Calculations on MoRu2Al (space group #225) with SevenNet-l3i5 (machine-learned potential) yield a longitudinal speed of sound in a polycrystal of 5.992 km/s, a transverse speed of sound in a polycrystal of 2.598 km/s and an elastic Debye temperature of 359.6 K.

Experiment gives GaP (F-43m) a longitudinal speed of sound of 6.32 km/s (298 K), a transverse speed of sound of 3.75 km/s and a Debye temperature of 460 K (zincblende, 0 K). Calculations on zinc-blende gallium monophosphide with GGA-PBE yield a longitudinal speed of sound in a polycrystal of 6.009 km/s, a transverse speed of sound in a polycrystal of 3.572 km/s and an elastic Debye temperature of 427.9 K.

Calculations on HfCoSi (space group #216) with GGA-PBEsol yield a longitudinal speed of sound in a polycrystal of 4.970 km/s, a transverse speed of sound in a polycrystal of 2.307 km/s and an elastic Debye temperature of 309.6 K.

Calculations on Na3LiCl4 (space group #215) with MACE-MPA-0 (machine-learned potential) yield a longitudinal speed of sound in a polycrystal of 3.917 km/s, a transverse speed of sound in a polycrystal of 1.592 km/s and an elastic Debye temperature of 176.0 K.